{"formula": "Al diffusion along the coincidence interface of Ru(0001) with Si-terminated 3C-SiC(111)", "case": "4:3 lattice match, 30° rotation, strains of 1.4% and 1.4% in SiC", "xc": "RPBE", "remark": "the same calculation in r2SCAN missed its lab check; an idealized interface", "excess energy of Al on a substitutional site over the most favorable Al configuration there [eV]": 0.00, "relative energy of the substitutional Al–vacancy pair on Ru sites, referenced to the most stable Al state there [eV]": 1.80}
{"formula": "Al diffusion along the coincidence interface of Cu(001) with TiN(001)", "case": "13:9 lattice match, 33.7° rotation, strains of 1.5% and 1.5% in TiN", "xc": "RPBE", "remark": "the same calculation in r2SCAN missed its lab check; an idealized interface", "excess energy of Al on a substitutional site over the most favorable Al configuration there [eV]": 0.00, "relative energy of the substitutional Al–vacancy pair on Cu sites, referenced to the most stable Al state there [eV]": 0.40, "energy of interstitial or interstitialcy Al above the most favourable Al configuration there [eV]": 0.29}